| compound | symmetry | case | functional | remark | result | expt. |
|---|---|---|---|---|---|---|
| InBP2 | No. 156 | neutral vacancy on the phosphorus sublattice (V(P)) (4-fold site), 36-atom supercell | r2SCAN meta-GGA | - | maximum displacement of a host atom from its unrelaxed position 0.401 Å | - |
| In5N2P3 | Imm2 | (100) surface, 3.9 Å film | DFT (PBE) | - | ionization energy 5.5 eV | - |
| InGaAs2 | No. 156 | (11-20) slab, 6.2 Å thick | DFT (PBE) | - | E_vac − E_CBM 4.4 eV | - |
| Suzuki-type Na6CdCl8 | - | neutral sodium self-interstitial (Na(i)), 30-atom supercell | vdW-DF | - | theoretical largest eigenvalue gap in the neighborhood of the Fermi level 3.333 eV; theoretical occupied-unoccupied gap 0.000 eV | - |
| Cs4NaLiGa2Cl12 | R3m | - | DFT (PBEsol) | - | E_form -1.7 eV/atom | - |
| CsScMoWO8 | P3m1 | - | DFT-LDA | doubtful: it includes the strain energy of another functional's geometry | E_form -2.7 eV/atom | - |
| indium metal | No. 139 | (001) slab, 6.9 Å thick | DFT (PBEsol) | doubtful: it includes the strain energy of another functional's geometry | E_surf 0.5 J m-2 | In (I4/mmm): mean surface energy = 0.63 J/m² (generally measured just below melting point) |
| InGaTe2 | - | free-standing 2D crystal | r2SCAN meta-GGA | doubtful: the cell and its end members may not have kept one structure | E_mix (reference: GaTe and InTe sheets of the same type) 9.641 meV atom⁻¹ | - |
| HfSiO4 | I-4m2 | - | DFT (PBE) | - | E_form -2.9 eV/atom | HfSiO4 (hafnon (zircon structure), I41/amd): formation enthalpy = -2050.6 kJ/mol, or -3.5422 eV/atom (298 K, drop solution calorimetry) |
| KO3Br | No. 160 | (11-20) slab, 8.9 Å thick | PBE+D4 | - | theoretical VBM–CBM gap 3.8 eV | - |
| Cr2SbBr2I | No. 25 | free-standing 2D crystal, 2-layer-thick film | rev-vdW-DF2 | - | total magnetic moment per atom 1.1 μ_B/atom | - |
| AgCuIn2Te4 | I-4 | Ti substituting for In (site 1 of 2), 1 in 8 | DFT (PBE) | - | total magnetization of the cell 0.937 μ_B; largest local magnetic moment (spin contribution) 1.061 μ_B | - |
| K2NaAlF6 | Fm-3m | (110) surface, 8.6 Å film | r2SCAN meta-GGA | - | ionization energy 7.9 eV | - |
| MgCdSn2Si4O12 | C2 | - | r2SCAN meta-GGA | - | E_form -2.5 eV/atom | - |
| 1T-titanium(IV) selenide | No. 164 | neutral hydrogen interstitial defect (H(i)), 27-atom supercell | DFT-LDA | - | D(E) averaged from about 0.4 eV below to about 0.4 eV above EF 0.353 states/eV per atom | - |
| Al2PAs | No. 160 | (11-20) slab, 5.9 Å thick | HSE06@PBE | - | theoretical minimum direct band gap 0.964 eV | - |